Formula & Space group & System & Theory & Remark & Result \\
\hline
rhombohedral CoAl & R$\bar{3}$m & alternating spin-up and spin-down (0001) planes & LDA & - & D(E) averaged from about 0.4 eV below to about 0.4 eV above E$_{F}$ 1.009 states/eV per atom; max. atomic spin moment m$_{s}$ 0.537 μB \\
hexagonal NbWMo$_{2}$S$_{8}$ & P$\bar{6}$m2 & at p = 0.5 GPa & PBE+D3(BJ) & - & D(E) averaged from about 0.4 eV below to about 0.4 eV above E$_{F}$ 0.187 states/eV per atom \\
trigonal GaIn$_{2}$B$_{3}$Sb$_{6}$ & P3m1 & - & SCAN & - & D(E) averaged from about 0.4 eV below to about 0.4 eV above E$_{F}$ 0.219 states/eV per atom \\
hexagonal W$_{5}$MoN$_{6}$ & P$\bar{6}$m2 & - & PBEsol & - & D(E) averaged from about 0.4 eV below to about 0.4 eV above E$_{F}$ 0.533 states/eV per atom \\
Pb2HfNbO6 & P4/mmm & P4/mmm order with 33% unlike pairs & AM05 & - & D(E) averaged from about 0.4 eV below to about 0.4 eV above E$_{F}$ 0.344 states/eV per atom \\
Ti2W2AlC3 & P3m1 & +1% biaxial strain in the (0001) plane & PBE & - & D(E) averaged from about 0.4 eV below to about 0.4 eV above E$_{F}$ 0.304 states/eV per atom; strain energy 3.456 meV per atom; average of the two in-plane principal stresses (tension taken as positive) 4.584 GPa \\
Ti4CoAl7 & Imm2 & -4.5% biaxial strain in the (001) plane & PBE & - & D(E) averaged from about 0.4 eV below to about 0.4 eV above E$_{F}$ 0.564 states/eV per atom; strain energy 51.42 meV per atom; average of the two in-plane principal stresses (tension taken as positive) -13.11 GPa \\
trigonal Al$_{6}$NP$_{3}$Sb$_{2}$ & P3m1 & at p = 3 GPa & SCAN & - & D(E) averaged from about 0.4 eV below to about 0.4 eV above E$_{F}$ 0.088 states/eV per atom \\
tetragonal Ba$_{3}$TaTi$_{2}$O$_{9}$ & P4/mmm & strained +2.25% in shear between [100] and [001] & r2SCAN & doubtful & D(E) averaged from about 0.4 eV below to about 0.4 eV above E$_{F}$ 0.193 states/eV per atom \\
trigonal VTa$_{5}$C$_{6}$ & P$\bar{3}$m1 & - & PBEsol & - & D(E) averaged from about 0.4 eV below to about 0.4 eV above E$_{F}$ 0.352 states/eV per atom \\
Zn6S3Se2Te & P4/mmm & - & PBE & doubtful & D(E) averaged from about 0.4 eV below to about 0.4 eV above E$_{F}$ 0.210 states/eV per atom \\
C14 TiMn$_{2}$ & - & keeping the HfMn$_{2}$ lattice & LDA & - & D(E) averaged from about 0.4 eV below to about 0.4 eV above E$_{F}$ 1.387 states/eV per atom \\
monoclinic Hf$_{3}$W$_{3}$C$_{5}$ & Cm & (001) in-plane biaxial strain of +1.5%, no out-of-plane cell relaxation & PBEsol & - & D(E) averaged from about 0.4 eV below to about 0.4 eV above E$_{F}$ 0.364 states/eV per atom; strain energy 9.627 meV per atom; average of the two in-plane principal stresses (tension taken as positive) 8.357 GPa \\
cubic Fe$_{4}$Co$_{3}$Pd & Im$\bar{3}$m & - & LDA & doubtful & D(E) averaged from about 0.4 eV below to about 0.4 eV above E$_{F}$ 1.167 states/eV per atom \\
trigonal Co$_{10}$NiPd & P3m1 & - & WC & - & D(E) averaged from about 0.4 eV below to about 0.4 eV above E$_{F}$ 0.993 states/eV per atom; spin polarization P close to the Fermi level -58.68 %; max. atomic spin moment m$_{s}$ 1.787 μB \\
orthorhombic Ta$_{2}$Mo$_{2}$Co$_{11}$Ni & Amm2 & -2.25% equibiaxial strain in (001) & PBE & - & D(E) averaged from about 0.4 eV below to about 0.4 eV above E$_{F}$ 0.887 states/eV per atom; spin polarization P close to the Fermi level -3.37 %; max. atomic spin moment m$_{s}$ 0.169 μB \\
hexagonal AlCo$_{6}$P$_{4}$ & P$\bar{6}$m2 & - & LDA & - & D(E) averaged from about 0.4 eV below to about 0.4 eV above E$_{F}$ 0.601 states/eV per atom \\
WMo2ReS8 & Pmm2 & +1.5% uniaxial strain along [001] & r2SCAN & - & D(E) averaged from about 0.4 eV below to about 0.4 eV above E$_{F}$ 0.221 states/eV per atom \\
Ta4WTiC6 & C2/m & +1.2% biaxial strain in the (100) plane & r2SCAN & - & D(E) averaged from about 0.4 eV below to about 0.4 eV above E$_{F}$ 0.316 states/eV per atom; strain energy 6.000 meV per atom; average of the two in-plane principal stresses (tension taken as positive) 7.416 GPa \\
CoPd3Si8 & R-3m & - & LDA & - & D(E) averaged from about 0.4 eV below to about 0.4 eV above E$_{F}$ 0.276 states/eV per atom \\
monoclinic Hf$_{2}$ZrC$_{3}$ & P2/m & - & LDA & - & D(E) averaged from about 0.4 eV below to about 0.4 eV above E$_{F}$ 0.148 states/eV per atom \\
orthorhombic W$_{2}$GeSiO$_{8}$ & Imm2 & - & PBE & - & D(E) averaged from about 0.4 eV below to about 0.4 eV above E$_{F}$ 0.367 states/eV per atom \\
monoclinic Ta$_{2}$Mo$_{2}$SeTe$_{7}$ & Pm & +1.5% equibiaxial strain in (001) & rVV10 & - & D(E) averaged from about 0.4 eV below to about 0.4 eV above E$_{F}$ 0.494 states/eV per atom; strain energy 4.668 meV per atom; average of the two in-plane principal stresses (tension taken as positive) 1.920 GPa \\
orthorhombic ZrTi$_{3}$Si$_{8}$ & C222 & +0.5% equibiaxial strain in (001) & PBE & - & D(E) averaged from about 0.4 eV below to about 0.4 eV above E$_{F}$ 0.362 states/eV per atom; strain energy 0.776 meV per atom; average of the two in-plane principal stresses (tension taken as positive) 1.728 GPa \\